Simulation summary

substrate-free Hf0.5Zr0.5O2 film with a thickness of 6 cation layers, cut parallel to the (001) plane of the polar Pca21 crystal, P along c, Hf/Zr alternating planes, 1×2, +P face capped with 2 OH⁻ and −P face with 2 H⁺, 1×Be_Hf and 1×V_O per 53 Å² cell, dopants in the topmost cation layer at the OH⁻-capped +P face by r2SCAN on r2SCAN+rVV10 geometries (remark: not checked against measurements; includes a lasting rearrangement of the host; sensitive to the arrangement of H) → E_vac offset change vs. undoped film (P+ face minus P− face) 0.17 eV
a free-standing (001) film of 6 cation layers cut from polar orthorhombic (Pca21) Hf0.5Zr0.5O2, polar axis c, Hf and Zr in alternate planes, 1×2 cell, with 2 × (OH⁻ added on the positive face and H⁺ added on the negative face), doped with 1 Y for Hf and 1 interstitial H per 53 Å² cell, dopants in the outermost cation layer at the polarization's negative face by r2SCAN on r2SCAN+rVV10 geometries (remark: not checked against measurements; sensitive to the arrangement of H) → E_vac offset change vs. undoped film (P+ face minus P− face) 0.24 eV
substrate-free ZrO2 film with a thickness of 6 cation layers, cut parallel to the (001) plane of the polar Pca21 crystal, polar axis along c, 1×2 supercell (53 Å²) with 2 OH⁻ adsorbed on the positive surface and 2 H⁺ on the negative surface, 2 In substituting for Zr and 1 oxygen vacancy, dopants in the outermost cation layer of the positive polar surface by PBEsol on r2SCAN+rVV10 geometries (remark: not checked against measurements; includes a lasting rearrangement of the host; sensitive to the arrangement of H) → E_vac offset change vs. undoped film (P+ face minus P− face) 0.69 eV
a free-standing (001) film of 6 cation layers cut from monoclinic (P21/c) Hf0.5Zr0.5O2, Hf and Zr in alternate planes, 2×1 cell, bare, doped with 1 Ge for Hf per 53 Å² cell, dopants in the middle layers by r2SCAN+rVV10 (remark: not checked against measurements; its sign can depend on which middle layer the dopants took) → dopant-induced change in the vacuum energy difference across the slab (surface with higher E_vac before doping minus the opposite surface) 0.18 eV